Calculated properties

Task: estimate the r2SCAN+D4 result for the (010) surface of CdGa4Bi4S in R3m (8.9 Å film).
Answer: surface energy γ 0.44 J/m^2

Task: estimate the DFT-PBEsol result for a (11-20)-oriented HfZrAsP surface in P-3m1 (t_film = 5.5 Å).
Answer: surface energy γ 1.88 J/m^2

Task: estimate the HISS+SOC result for a (100)-oriented In5P3Sb2 surface in C2 (t_film = 4.8 Å) (remark: doubtful: it includes the strain energy of another functional's geometry).
Answer: surface energy γ 0.96 J/m^2

Q: What does DFT-PBEsol give for a (010)-oriented CaH2F4 surface in Fddd (t_film = 10.1 Å)?
A: The surface energy γ is 0.39 J/m^2.

Task: estimate the HISS+SOC result for the (010) surface of BiNbO4 in C2/c (5.6 Å film) (remark: doubtful: it includes the strain energy of another functional's geometry).
Answer: surface energy γ 0.78 J/m^2

Q: What does DFT-PBEsol give for a (11-20)-oriented LaZnAsN surface in R3m (t_film = 5.9 Å)?
A: The surface energy γ is 0.86 J/m^2.

Q: What does DFT-HSE06 give for a (010)-oriented intermetallic Mg3LaY2Ir3 surface in Amm2 (t_film = 18.8 Å) (remark: doubtful: it includes the strain energy of another functional's geometry)?
A: The surface energy γ is 1.26 J/m^2.

Q: What does rigid-ion Morse (force field) give for the (001) surface of lithium oxide Li2O in P42/mnm (t_film = 18.4 Å)?
A: The surface energy γ is 1.04 J/m^2.

Task: estimate the DFT-PBEsol result for a (100)-oriented ThPt2B2C surface in I4/mmm (t_film = 3.8 Å).
Answer: surface energy γ 2.05 J/m^2

Task: estimate the DFT-HSE06 result for a (001)-oriented intermetallic Ta6RhPt5 surface in Immm (t_film = 5.9 Å) (remark: doubtful: it includes the strain energy of another functional's geometry).
Answer: surface energy γ 2.77 J/m^2

Task: estimate the DFT-HSE06 result for a (100)-oriented intermetallic HfTiZnGa surface in I-4m2 (t_film = 4.1 Å) (remark: doubtful: it includes the strain energy of another functional's geometry).
Answer: surface energy γ 1.79 J/m^2

Q: What does MACE-MPA-0 (machine-learned potential) give for the (110) surface of V4Mo5 in C2/m (14.9 Å film)?
A: The surface energy γ is 3.23 J/m^2.

Q: What does DFT-r2SCAN give for the (10-11) surface of AlB2-type CrB2 in P6/mmm (7.7 Å film) (remark: doubtful: it includes the strain energy of another functional's geometry)?
A: The surface energy γ is 1.90 J/m^2.

Task: estimate the DFT-PBEsol result for a (010)-oriented SrSbO2Cl surface in P21/m (t_film = 8.3 Å).
Answer: surface energy γ 0.44 J/m^2

Q: What does MACE-MPA-0 (machine-learned potential) give for the (10-10) surface of PdAuIn2 in P-3m1 (10.9 Å film)?
A: The surface energy γ is 0.58 J/m^2.

Task: estimate the vdW-DF2 result for the (100) surface of HfMoGe in Pnma (3.5 Å film) (remark: doubtful: it includes the strain energy of another functional's geometry).
Answer: surface energy γ 1.99 J/m^2

Task: estimate the DFT-HSE06 result for the (11-20) surface of magnesium lanthanum niobium oxide MgLa2NbO6 in R-3 (t_film = 8.6 Å) (remark: doubtful: it includes the strain energy of another functional's geometry).
Answer: surface energy γ 0.86 J/m^2

Q: What does DFT-r2SCAN give for a (010)-oriented K2PdF3Br surface in Amm2 (t_film = 9.9 Å)?
A: The surface energy γ is 0.36 J/m^2.

Q: What does GAM give for a (11-20)-oriented Ge3Si2C surface in P3m1 (t_film = 3.7 Å) (remark: doubtful: it includes the strain energy of another functional's geometry)?
A: The surface energy γ is 0.18 J/m^2.

Q: What does DFT-HSE06 give for the (101) surface of barium manganese germanide BaMn2Ge2 in I4/mmm (t_film = 11.5 Å) (remark: doubtful: it includes the strain energy of another functional's geometry)?
A: The surface energy γ is 0.86 J/m^2.

Task: estimate the DFT-HSE06 result for a (001)-oriented intermetallic Pd8AuIn2 surface in Immm (t_film = 12.0 Å) (remark: doubtful: it includes the strain energy of another functional's geometry).
Answer: surface energy γ 1.43 J/m^2

Task: estimate the PET-MAD-S 1.6 (machine-learned potential) result for the (010) surface of strontium gold tin selenide SrAu2SnSe4 in I222 (t_film = 19.7 Å).
Answer: surface energy γ 0.27 J/m^2

Q: What does DFT-PBEsol give for a (010)-oriented intermetallic HfTa5Mn6 surface in Cmmm (t_film = 19.4 Å)?
A: The surface energy γ is 3.19 J/m^2.

Q: What does DFT-HSE06 give for the (100) surface of neptunium osmium silicide NpOs2Si2 in I4/mmm (t_film = 6.2 Å) (remark: doubtful: it includes the strain energy of another functional's geometry)?
A: The surface energy γ is 2.57 J/m^2.

Q: What does MACE-MPA-0 (machine-learned potential) give for a (311)-oriented Cu3Au-type TaIr3 surface (t_film = 4.7 Å)?
A: The surface energy γ is 2.99 J/m^2.

Q: What does DFT (LDA) give for a (010)-oriented TlHfS2Cl surface in P21/m (t_film = 12.8 Å) (remark: doubtful: it includes the strain energy of another functional's geometry)?
A: The surface energy γ is 0.58 J/m^2.

Task: estimate the WC result for the (100) surface of titanium sulfide TiS in I41md (t_film = 11.2 Å) (remark: doubtful: it includes the strain energy of another functional's geometry).
Answer: surface energy γ 2.14 J/m^2

Task: estimate the BEEF-vdW result for the (110) surface of TaRh2Al in P4/mmm (4.1 Å film) (remark: doubtful: it includes the strain energy of another functional's geometry).
Answer: surface energy γ 2.36 J/m^2

Q: What does BEEF-vdW give for the (100) surface of gold germanide Au3Ge2 in P-1 (t_film = 19.5 Å) (remark: doubtful: it includes the strain energy of another functional's geometry)?
A: The surface energy γ is 0.48 J/m^2.

Task: estimate the DFT-r2SCAN result for the (100) surface of Cs2TlCl5 in I4mm (19.3 Å film).
Answer: surface energy γ 0.11 J/m^2

Task: estimate the DFT-HSE06 result for a (100)-oriented GaAl4As3Sb2 surface in I-4m2 (t_film = 4.2 Å).
Answer: surface energy γ 0.55 J/m^2

Task: estimate the r2SCAN+rVV10 result for the (010) surface of vanadium nickel germanide VNiGe in P21/m (t_film = 12.1 Å).
Answer: surface energy γ 2.41 J/m^2